First-principles data

According to r²SCAN+rVV10, polar orthorhombic HfO2 (space group Pca2₁) ((011) film at -1% biaxial strain, lowest unconstrained path found for polarization reversal in 32 formula units) (remark: not checked against measurements) has a ferroelectric switching barrier of 36.7 meV per formula unit.

According to LC-ωPBE-D3(BJ)/SMD//B3LYP-D4, the aqueous cleavage of the In-O bond of In(OH)2(H2O)-OSn(OH)3 (a cluster model of an oxide of In, Ga, Zn or Sn, such as IGZO or ITO) by acid hydrolysis with H3O⁺ (3 further explicit waters, etchant at 1 mol/L, hydrolysis) (remark: this method missed its lab check; includes the metal's uptake of water; the metal may hold too few waters; forms with a further bridge, which can be much lower, were left out) has a relative Gibbs energy of the pre-reactive complex (25 °C, separated reactants as zero) of -110.1 kJ mol⁻¹, a relative Gibbs free energy of the In–O cleavage TS at 25 °C (separated reactants = 0) of -58.8 kJ mol⁻¹ and a relative Gibbs energy of the post-reaction complex (25 °C, separated reactants as zero) of -70.4 kJ mol⁻¹.

At the optB88-vdW//rev-vdW-DF2 level, Mo((CH3)3CN)2(N(CH3)2)2 adsorbed on Si-terminated tetragonal MoSi2(112) (remark: the same calculation in rev-vdW-DF2 missed its lab check) shows an adsorption energy ΔE_ads (exothermic negative) of -3.25 eV and an E_f (vs. Mo(s), CH4(g), NH3(g), H2(g)) of 6.87 eV.

According to optB88-vdW//r²SCAN+rVV10, the reaction Ru(chd)(CO)2* + H2 → Ru(chd)(CO)2(H2) (which leaves the surface) on amorphous SiO2 with 4.1 OH per nm², carrying the product of Ru(chd)(CO)3 → Ru(chd)(CO)2* + CO (1.45 nm² cell) (remark: not checked against measurements; a higher saddle may lie on the way; one patch of a glass that a learned potential made; the precursor's own reaction is doubtful; the slab has a lower form) has an ETS − EIS, with the adsorbed state as initial state (IS) of 0.19 eV, a TS energy relative to separated reactants of 0.15 eV and a largest step barrier relative to a minimum on the path of 0.24 eV.

According to r2SCAN, an O atom (bonded to 2 In and 2 Ga; 2.90 Å from the defect) at an O vacancy holding one H (charge +1; as H on metal; the missing O was bonded to 2 In and 1 Ga; nearest metals Ga at 1.8 Å, In at 2.6 Å, In at 2.6 Å, Ga at 2.9 Å and In at 3.6 Å) in amorphous In-Ga oxide (In:Ga = 3:1) (remark: such values missed their lab check; a learned potential made the glass) has an electric quadrupole coupling constant C_Q of the O-17 nucleus of -3.07 MHz and an asymmetry parameter of the nuclear quadrupole interaction of 0.14.

At the rev-vdW-DF2 level, an ordered monolayer of the carboxylic acid C19H38O2 (R-COOH → RCOO* + ½ H2, R = octadecyl) on bare (110)-oriented tungsten surface (4.72 molecules per nm², 1 per cell) (remark: not checked against measurements) shows a per-molecule reaction energy ΔEr (from the uncoated surface and gaseous reactant, ΔEr < 0 favorable) of -3.66 eV, a grafting energy per unit area from the vapour onto the ungrafted surface (negative = favourable) of -17.2 eV/nm² and a WF of the uncoated surface of 5.07 eV.

According to RPBE//rev-vdW-DF2, an atomic H adlayer on Si-terminated C49-TiSi2(021) (a < c < b) (1.36 nm² cell) (remark: not checked against measurements) has an adlayer formation energy per adsorbate at 18.4/nm², with gas-phase H2 as the reference state of -0.04 eV.

At the ωB97M-V/SMD//B3LYP-D4 level, the intermediate in the aqueous cleavage of the Si-O bond of Si(CH=CH2)(OH)2-OSiH3 (a cluster model of a low-k film or a silane's monolayer) by HF2⁻ (3 further explicit waters, etchant at 1 mol/L, associative path; at this point: adduct) shows a Wiberg bond index (WBI) for the Si-O bond to the departing group of 0.56, an IAO charge on the central Si atom of 1.78 e, an IAO charge on the leaving O of -1.04 e and a Wiberg bond index (WBI) for the new Si-F bond of 0.41.

According to BEEF-vdW on rev-vdW-DF2 geometries, an ordered monolayer of the alkyne C12H5F17 (R-C≡CH → RCC* + ½ H2, R = 1H,1H,2H,2H-perfluorodecyl) on bare (111)-oriented copper surface (3.04 molecules per nm², 1 per cell) (remark: this kind of calculation missed its lab check; such changes were mostly too negative) has a work function difference (coated minus uncoated) of -0.31 eV.

At the r2SCAN level, an O atom (bonded to 3 In and 1 Ga at 1.95 to 2.34 Å) in InGaZnO4 with an amorphous structure (defect-free, quenched sample 4) (remark: such values missed their lab check; a learned potential made the glass) shows an electric quadrupole coupling constant C_Q of the O-17 nucleus of 1.76 MHz and an asymmetry parameter of the nuclear quadrupole interaction of 0.44.

According to PBEsol on r²SCAN geometries, aluminum at a substitutional gallium site at the extrinsic stacking fault on the (0001) plane in GaN (P6_3mc, No. 186) (charge 0) (remark: not checked against measurements) has a ΔE_seg (site adjacent to the fault plane, nearest position, negative = segregation favored) of 0.016 eV and a segregation energy at the lowest-energy site near the fault (negative = bound) of 0.001 eV.

At the transition-state theory on HSE06-D3(BJ)//r²SCAN+rVV10 level, the reaction Mo(PhEt)* + H2 → Mo(H2)* + PhEt (with further changes of bonds, with the co-reactant's H-H bond parted) on amorphous Si3N4 with 4.3 NH2 and 4.3 NH per nm², carrying the product of Mo(PhEt)2 → Mo(PhEt)* + PhEt (1.16 nm² cell, gas at 10 Pa) (remark: not checked against measurements; a lower path may exist; its edge-sharing tetrahedra may be unusually reactive; one patch of a glass that a learned potential made; other bonds change too; the precursor's own reaction is doubtful; the saddle covers only part of the step; the slab has a lower form) shows an activation energy for reaction out of the adsorbed state from the Arrhenius equation at 250 °C of 1.66 eV, a log10 of the first-order rate constant for reaction of the adsorbed species, in s⁻¹, at 250 °C of -4.3, a log10 of the rate constant of the reverse reaction in s⁻¹ at 250 °C of 1.3 and a log10 of the reaction probability at 250 °C of -17.1.